Calculated properties

[r²SCAN] Na2CuPS4 [I-4, #82], using the Ag2CuPS4 cell parameters (remark: without LO-TO splitting): highest optical phonon frequency at Γ = 548 1/cm
[PBEsol] LiScTe2 [P-3m1]: enthalpy of formation = -1.21 eV/atom
[r²SCAN] ordered K0.5Na0.5BaBr3 [R3, #146], -0.75% isotropic strain within the (0001) plane: lattice parameter a = 7.994 angstrom, unit cell dimension c = 21.32 angstrom, density ρ = 3.446 g/cm^3, ⟨dNN⟩ = 3.068 angstrom, minimum first-shell distance around Ba = 3.187 angstrom, maximum distance from Ba to its first-shell neighbors = 3.266 angstrom
[PET-MAD-S 1.6 (machine-learned potential)] Zn5CdTe5Se [Cm, #8]: speed of sound (shear waves, polycrystal) = 1.978 km s⁻¹, Debye temperature (elastic) = 215.1 K
[HSE06] tetragonal MoB, sheared by +0.75% between the [110] and [001] axes: computed bandgap = 0.00 eV; vs measured: unstrained MoB (α, I41/amd): band gap 0 eV (metallic, no gap)
[PBEsol] MgZn3STe3 [Pmm2] (remark: doubtful): directionally averaged hole effective mass (harmonic mean) = 0.389 m₀
[r²SCAN] Ta2CrMn2V [C2/m, #12] (remark: doubtful): lowest Γ-point phonon frequency excluding acoustic modes (imaginary reported as negative) = 144.2 1/cm
[PBEsol] In2LuAlSe2S4 [P1]: atomic volume = 22.0 Å³/atom
[r²SCAN] stannite Cu2CdSiTe4 [I-42m], +2% biaxial strain in the (110) plane: lowest Γ-point phonon frequency excluding acoustic modes (imaginary reported as negative) = 45.89 1/cm
[PBEsol] W5Nb4 [C2/m, #12]: Debye temperature (elastic) = 344.3 K
[LAK] InSCl [P3m1]: computed bandgap = 2.78 eV
[MACE-MPA-0 (machine-learned potential)] CuHg2InTeS3 [P1, #1], using the CuHg2GaTeS3 cell parameters (remark: without LO-TO splitting): highest optical phonon frequency at Γ = 300 1/cm
[PBEsol] VPdSi [P6_3mc, #186], using the VCoSi cell parameters: electronic density of states near the Fermi level (within about 0.2 eV) = 0.935 states/eV per atom
[PET-OMat-S (machine-learned potential)] BNbO4 [I-4, #82]: arithmetic mean of the Voigt and Reuss shear moduli = 34.59 GPa, E_VRH = 92.46 GPa, elastic stiffness coefficient c11 = 146.1 GPa, elastic stiffness coefficient c12 = 54.28 GPa, elastic stiffness coefficient c13 = 79.24 GPa, elastic stiffness coefficient c33 = 130.6 GPa
[SevenNet-l3i5 (machine-learned potential)] BeCd4Se2Te3 [Cm, #8]: arithmetic mean of the Voigt and Reuss shear moduli = 14.69 GPa, E_VRH = 39.24 GPa, Voigt-Reuss-Hill Poisson ratio ν_VRH = 0.336, polycrystalline longitudinal elastic wave velocity vl = 3.317 km s⁻¹, speed of sound (shear waves, polycrystal) = 1.650 km s⁻¹, Debye temperature (elastic) = 175.9 K
[HSE06] InGa3AlN5 [R3m], +0.8% biaxial strain in the (0001) plane: lattice strain Δd/d0 of the (0001) planes = -0.357 %